- InGa5P6 (space group P3m1, trigonal): BLYP+D3 (remark: doubtful: it includes the strain energy of another functional's geometry) ΔE_f -0.43 eV per atom
- RePd2PtO6 (space group Cmmm, orthorhombic): r2SCAN meta-GGA ΔE_f -0.65 eV per atom